First-principles data

Crystal & System & Method & Remark & Result \\
\hline
AlCl3 on alpha-cristobalite SiO2(101) bearing 4.9 surface Si-H bonds per nm² & 0.61 intact molecules per nm² & RPBE-D3//r2SCAN+rVV10 & not checked against measurements & E_ad referenced to 0.5 Al2Cl6 -0.22 eV \\
H-covered AlN(0001) & reaction GaCH3(g) → GaCH3* (adsorption of a growth species), H on three top atoms in four, 1.00 nm² cell & HSE06-D3(BJ)//r2SCAN+rVV10 & not checked against measurements & adsorption energy E_ads (negative if bound) -2.99 eV \\
AlMe2Cl adsorbed on hydroxylated monoclinic HfO2(001), with 7.6 bridging OH per nm² & 0.95 intact molecules per nm² & rev-vdW-DF2//r2SCAN+rVV10 & not checked against measurements & energy of adsorption from one-half of an isolated [(CH3)2AlCl]2 molecule -1.28 eV \\
one HF molecule interacting with a free-standing graphene sheet with a ring hexavacancy whose 6 edge atoms are each bonded to one H atom & - & RPBE-D3(0) on r2SCAN+rVV10 geometries & r2SCAN+rVV10 missed its lab check on the few such cases measured & physisorption binding energy E_b (negative for a bound state) -0.232 eV \\
AlMe2Cl adsorbed on Si(111), with one F on each top Si atom & coverage 0.87 per nm², intact & ωB97M-V//r2SCAN+rVV10 & not checked against measurements; an idealized termination; at best metastable, as a reacted form is lower in r2SCAN+rVV10 & energy of adsorption from one-half of an isolated [(CH3)2AlCl]2 molecule 0.18 eV \\